Calculated properties

With r²SCAN, we obtain for BiAlTeO₆ (P312) (at T = 300 K) a frequency at which the normalised accumulated lattice thermal conductivity for 100 nm crystallites reaches 50% of 105 cm^-1 and a frequency at which the normalised accumulated lattice thermal conductivity for 100 nm crystallites reaches 90% of 355 cm^-1.